crystal	symmetry	case	functional	remark	result
In_6 cluster on the clean α-Al2O3(0001) surface	-	unreacted with the surface	PBEsol	the same calculation in r2SCAN+rVV10 missed its lab check; the flat form isn't level	energy of the heaped or upright form less the flat-lying form -0.21 eV
gas-phase reaction SnCl3(NMe2) → SnHCl3 + MeN=CH2	-	-	transition-state theory on ωB97M(2)//PBE0-D3(BJ)	not checked against measurements	base-10 logarithm of the high-pressure limiting rate constant (in s⁻¹) at 200 °C -14.7; base-10 logarithm of the high-pressure limiting rate constant (in s⁻¹) at 300 °C -9.8; base-10 logarithm of the high-pressure limiting rate constant (in s⁻¹) at 400 °C -6.3
single Ru adatom on a free-standing pristine 1H-MoS2 monolayer	-	-	r2SCAN+rVV10	this method missed its lab check	Eb at the lowest-energy site, relative to the free atom (positive = bound) 2.85 eV; energy of the transition state for crossing the sheet, with the free atom as zero 0.48 eV; energy relative to bulk Ru at its deepest site 3.82 eV; E_f of the penetration transition state (μ_Ru = bulk Ru) 7.15 eV
clean TiO2-terminated (001) surface of tetragonal SrTiO3	-	etch step *Ti + *OH + HBr(g) → *Ti-Br + H2O(g) (HBr turning OH into H2O, with its Br going to Ti; once the site has reacted with 1 HBr), surface unit cell of 1.21 nm²	r2SCAN+rVV10	the reference surface relaxed to a lower form	O-Ti interatomic distance at the saddle point, longer of two bonds the reaction breaks 2.27 Å; lower bound on the imaginary-mode wavenumber of the transition state 125 cm-1
Hf2Si2O5N2 glass	-	reaction Si-N + H2O → Si-OH + H-N of one molecule with one Si-N bond, single site selected for low ETS, d(Si–N) = 1.69 Å, attacked Si bonded to 3 O + 1 N, leaving N to 1 Si + 3 Hf at θ = 95°, 97°, 138° from this bond	r2SCAN+rVV10	barely checked against measurements; a learned potential made the glass; other bonds change too; probably about 0.2 eV too low, to judge by coupled cluster on molecules; the search is unsure in glasses with a metal; includes the molecule's move from another atom, where it may react more easily; the attacked bond doesn't fully break	barrier height from the molecule's lowest-energy configuration adjacent to the bond 0.81 eV
RuAl	Pm-3m	free-standing 1.2 nm diameter [110] nanowire, 36 atoms per repeat, as Al18Ru18, 300 K, current along the wire	r2SCAN	not checked against measurements; magnetic here, unlike the bulk, perhaps spuriously; functionals differ widely on its moments	ballistic Landauer conductance 5.26 G₀; ballistic electrical conductance divided by cross-section area 0.360 ×10¹⁵ S/m²; ratio of ballistic conductance per cross-sectional area to that of the bulk 0.264; (σ/τ)/(σ/τ)_bulk at equal constant τ 0.145; majority-spin fraction of the ballistic conductance 41 %
Si–N bond cleavage by aqueous HF2⁻ in the silicon nitride cluster model Si(NH2)2F-NHSiH3	-	6 additional explicit water molecules, 1 M etchant, associative mechanism	ωB97M-V/SMD//B3LYP-D4	this method missed its lab check; the change with temperature is unreliable; probably overstates the barrier, as another protonated group would leave first; ωB97M-V's Si-N barriers are far below those from measured etch rates	overall free-energy barrier ΔG‡ (80 °C, largest climb from the reactants or any earlier minimum) 58.6 kJ mol⁻¹; common logarithm of the transition-state theory (TST) rate per bond per second in 1 molar etchant at 80 °C 4.2
AlN(10-10), with one NH2 on each top Al and one H on each top N	-	loss peak (mostly the N-H stretch of weakly hydrogen-bonded NH bonded to three Al) in the infrared difference spectrum (after less before, reacting groups only, field normal to the surface, 20 cm-1 line width) of the step N-H* + MoO2Cl2 → N-MoO2Cl* + HCl, 0.9 nm² cell	r2SCAN+rVV10	the product may have lower forms	band position (harmonic approximation) 3297 cm-1
gaseous Sc(MeCp)3	-	name: tris(methylcyclopentadienyl)scandium	ωB97M-V//ωB97X-D3(BJ)	not checked against measurements	first vertical ionization energy 6.77 eV; adiabatic ionization potential 6.62 eV; vertical electron affinity (VEA) 0.27 eV; adiabatic electron affinity Eea 0.57 eV; vertical detachment energy of the anion 0.59 eV
monoclinic zirconia	-	substitutional carbon impurity at the oxygen site, charge +1, spin 1/2, on the O site with 3 Zr at a mean 2.09 Å, about C1 symmetry, nucleus: Zr with 6 O at 2.05 to 2.30 Å and 1 C at 2.50 Å, 2.5 Å from the atom with the most spin	r2SCAN on HSE06 geometries	this charge is never the stable one	quadrupolar coupling constant of ⁹¹Zr -31.8 MHz; integrated spin magnetization in the atom's Voronoi volume 0.094 electrons
SiGe	F-43m	recoiling Ge atom, bonded to 4 Si, 144-atom cell at 0 K, kicked along [0.75 0.4 1], 54° from pointing at a bonded neighbour, on a line that passes 1.3 Å from the Ge atom 3.7 Å ahead	r2SCAN molecular dynamics	-	max. PKA displacement (E_PKA = 20.6 eV) 5.67 Å; max. PKA displacement (E_PKA = 22.6 eV) 5.84 Å; max. PKA displacement (E_PKA = 24.8 eV) 7.63 Å
H2 adsorbed on Al-terminated θ-CuAl2(001)	-	-	RPBE//rev-vdW-DF2	the same calculation in rev-vdW-DF2 missed its lab check	adsorption energy (negative values indicate binding) 0.01 eV
Si dopant on the Hf site at the 180° (110) domain wall in orthorhombic Pca2_1 Hf0.5Zr0.5O2	-	with the tetragonal pattern reversed and the polar layers in register, cations ordered in planes that alternate along c, charge 0, defect at (0.5, 0.5, 0) of the non-polar parent's cell, one defect per 74 Å² of wall	r2SCAN+rVV10	not checked against measurements	domain-wall binding energy of the defect (positive = bound) 0.333 eV; magnitude of the energy change of the defect from one domain to the other 0.000 eV
AlClF2 on Al-terminated Al3Ti(110)	-	-	detailed balance with unit sticking on r2SCAN+rVV10//rev-vdW-DF2	the same calculation in rev-vdW-DF2 missed its lab check on binding energies	log10(k_des/s⁻¹) at 200 °C -7.9; log10(k_des/s⁻¹) at 300 °C -3.6; log10(k_des/s⁻¹) at 400 °C -0.6
Si2ON2	Cmc21	interstitial Ru	HSE06	a lower state may be missing; less sure for a partly filled d or f shell; a charge may not be stable; the carriers may be the host's own; the host's gap may be too narrow; this method missed its lab check	ε(−2/−3) − Ev 6.50 eV; Ec − ε(−2/−3) 0.09 eV
amorphous SiO2 with 4.1 OH per 100 Å² of surface	-	reaction O-[C4H12NSi]* + Ru(acac)3 → O-Ru(acac)2* + [C4H12NSi]acac (Ru(acac)3 = tris(acetylacetonato)ruthenium) at a full inhibitor layer of bis(dimethylamino)dimethylsilane (bound by SiMe2(NMe2)2 + H* → SiC4H12N* + C2H7N; 2.1 per nm²), less one molecule per cell,, 1.45 nm² surface unit cell	r2SCAN+rVV10	not checked against measurements; one patch of a glass that a learned potential made; the reference layer relaxed to a lower form; the slab has a lower form	transition-state energy relative to the separated reactants 2.26 eV; activation barrier from the adsorbed state 3.48 eV; energy of the adsorbed products relative to the separated reactants 1.17 eV; energy of the separated products relative to the separated reactants 1.70 eV
aqueous cleavage of the Si-O bond of Si(OSiH3)2(CH3)-OSiH3 (a cluster model of a low-k organosilicate) by acetic acid	-	3 extra explicit H2O, [etchant] = 1 M, direct route, no adduct	r2SCAN-D4/SMD//B3LYP-D4	this method missed its lab check; the change with temperature is unreliable	common logarithm of the transition-state theory (TST) rate per bond per second in 1 molar etchant at 80 °C -1.6
the reaction HF* → F* + H* on Mo(321) precovered with 10.8 F per nm²	-	1.11 nm² cell	RPBE//rev-vdW-DF2	the barrier may be too high, as the path starts above the reactants' lowest state; it binds differently on the clean surface	transition-state energy relative to that on the clean surface, both referenced to the gas phase 0.98 eV
amorphous InGaZnO4 of low density (5.53 g/cm³)	-	8 O atoms (those within 4 Å of the defect) at interstitial H (charge -1; as H on metal; nearest metals In at 1.7 Å, Zn at 2.7 Å, In at 2.7 Å, Zn at 3.9 Å and Ga at 3.9 Å)	r2SCAN	not checked against measurements; a learned potential made the glass; usually not the lowest form at this charge; includes a lasting rearrangement of the glass; without the cell's charged background, about 0.2 eV higher per unit of positive charge	average initial-state O 1s core-level binding energy shift relative to the same atoms in the defect-free structure -0.04 eV
zinc-blende gallium phosphide	F-43m, #216	substitutional gold impurity at the gallium site, M_tot = 2 μ_B at q = 0, M_tot = 1 μ_B at q = -1	DD-r2SCAN	the spin is unsure; such values missed their lab check	emission FWHM at 0 K for electron capture in charge state 0 0.12 eV; PL FWHM (0 K, hole capture, initial charge -1) 0.12 eV
Al substitutionals on Si sites at the (011) TB in C54 TiSi2	-	0.88 at./nm² of solute, a < b < c	PBEsol + Landauer transport	the same calculation in r2SCAN missed its lab check on pure metals' clean boundaries; the solute hardly binds there; the solute's site lies off the boundary plane; may not be converged	impurity-induced excess boundary resistance (resistance × area) 0.012 fΩ m²; RA 0.795 fΩ m²; ⟨R⟩, average electron reflection probability 32.7 %; ballistic Landauer conductance per unit area 0.4113 ×10¹⁵ S/m²
an adlayer of Al(CH3) on Ir(211)	-	1.09 nm² cell	rev-vdW-DF2	-	work function of the adsorbate-covered surface at 5.5 per nm² 4.80 eV; mean atoms-in-molecules (Bader) net charge per adsorbate at 5.5 per square nanometre 1.34 e; work function of the adsorbate-covered surface at 6.4 per nm² 4.75 eV; mean atoms-in-molecules (Bader) net charge per adsorbate at 6.4 per square nanometre 1.34 e; work function of the adsorbate-covered surface at 8.2 per nm² 4.40 eV; mean atoms-in-molecules (Bader) net charge per adsorbate at 8.2 per square nanometre 1.32 e
amorphous phase of In-Ga-Zn-O with 1:3:2 cation stoichiometry	-	O atom (bonded to 1 In, 2 Ga and 1 Zn; 2.41 Å from the defect) at an O vacancy holding two H (charge 0; as two H on metals; the missing O was bonded to 2 In and 1 Ga; nearest metals In at 1.8 Å, Ga at 1.8 Å, In at 2.3 Å, Ga at 3.1 Å and Ga at 3.2 Å)	r2SCAN	not checked against measurements; a learned potential made the glass; with the core hole its sign may differ	initial-state O 1s core-level binding energy shift relative to the O average in the defect-free film 0.47 eV; initial-state contribution to the O 1s binding energy shift, referenced to the same atom with no defect present 0.29 eV
amorphous In-Zn oxide (In:Zn = 1:5)	-	Zn atom (bonded to 5 O; 3.68 Å from the defect) at an O vacancy (charge 0; the missing O was bonded to 4 Zn; nearest metals Zn at 1.5 Å, Zn at 1.8 Å, Zn at 2.0 Å, Zn at 2.4 Å and Zn at 3.2 Å)	r2SCAN	such values missed their lab check; a learned potential made the glass	⁶⁷Zn quadrupole coupling constant (C_Q) -22.8 MHz; quadrupole asymmetry parameter η 0.70
homogeneous gas-phase silylation step InCl3 + SiHCl3 → In(SiCl3)Cl2 + HCl	-	-	transition-state theory with Eckart tunneling on PW6B95-D3(BJ)//ωB97X-D3(BJ)	not checked against measurements	decadic logarithm of the reaction rate constant in cm³ per molecule per second at 100 °C in the high-pressure limit -34.2; decadic logarithm of the reaction rate constant in cm³ per molecule per second at 200 °C in the high-pressure limit -30.1; decadic logarithm of the reaction rate constant in cm³ per molecule per second at 300 °C in the high-pressure limit -27.4; decadic logarithm of the reaction rate constant in cm³ per molecule per second at 400 °C in the high-pressure limit -25.5
neutral Cr atom interacting with a neutral Hg atom in vacuum	-	energetically lowest electronic state obtained	scalar-relativistic r2SCAN	-	energy separation of the two lowest-lying electronic configurations found at an internuclear distance of 1.2 Å 0.07 eV; energy separation of the two lowest-lying electronic configurations found at an internuclear distance of 1.3 Å 0.15 eV; energy separation of the two lowest-lying electronic configurations found at an internuclear distance of 1.4 Å 0.71 eV; energy separation of the two lowest-lying electronic configurations found at an internuclear distance of 1.5 Å 0.19 eV; energy separation of the two lowest-lying electronic configurations found at an internuclear distance of 1.6 Å 0.18 eV; energy separation of the two lowest-lying electronic configurations found at an internuclear distance of 1.8 Å 0.91 eV
clean, stepped (001) surface of silicon (2×1, SB steps, rebonded edge)	-	reaction GeH2(g) → GeH2* (addition to dangling bonds; the Ge atom bridges the two sites) at two neighbouring rebonded atoms at a step's foot (bare Si and bare Si), surface cell area 4.73 nm²	HSE06-D3(BJ)//r2SCAN+rVV10	not checked against measurements; a structure isn't fully relaxed; the steps were kept buckled, though a level form with spins is lower in some methods	reaction energy from separated reactants to product -3.43 eV
clean CoSi2(111) surface with Si–Co–Si trilayer termination	-	surface Si atom (bonded to 3 Co and 2 Si, and to O of the adsorbate; 0.1 Å above the adsorbate-free surface's top heavy atom) beside intact adsorbed hexafluoroacetylacetone (enol), θ = 0.91 nm⁻²	r2SCAN on r2SCAN+rVV10 geometries	-	net Bader charge of the silicon atom in the ground state 1.19 e; Bader charge of Si with the core hole (hole charge included) 0.36 e
ZrO2 on SiO2 (both amorphous)	-	Si atom (bonded to 4 O at 1.62 to 1.64 Å; 5.3 Å into the amorphous SiO2 from the interface) in a stack	PBEsol ΔSCF on HSE06 geometries	atoms' shifts narrowly missed their lab check; one small model of the interface; the frozen core made Si's shifts 12% too large in test molecules	ΔBE(Si 2p) vs. the amorphous SiO2 interior mean 0.16 eV; Si 2p binding energy shift without final-state screening, measured from the average line inside the amorphous SiO2 0.17 eV; Si 2p binding-energy shift due to final-state effects (reference: average line inside the amorphous SiO2 film) -0.01 eV
gas-phase reaction PdCp(allyl) + HF → Pd(allyl)F + CpH	-	-	ωB97M(2)//PBE0-D3(BJ)	not checked against measurements	ΔH_rxn at 298 K 121.5 kJ mol⁻¹
amorphous Ta2O5 with 4.7 OH per nm²	-	reaction MoCl5 → MoCl4* + Cl* at a full inhibitor layer of acetic acid (bound by AcOH + OH* → C2H3O2* + H2O; 3.9 per nm²), less one molecule per cell,, 1.27 nm² cell	HSE06-D3(BJ)//r2SCAN+rVV10	not checked against measurements; in the adsorbed product the ligand only bridges to the surface; one patch of a glass that a learned potential made; the slab has a lower form	energy of the adsorbed products relative to the separated reactants -1.35 eV
Ni2LuGe2	I4/mmm, #139	-	RPBE + Boltzmann transport	the same calculation in r2SCAN missed its lab check	phonon-limited electrical resistivity along a at 295 K 33.4 μΩ cm; c-axis phonon-limited resistivity at 295 K 16.9 μΩ cm; orientationally averaged phonon-limited resistivity at 295 K 25.2 μΩ cm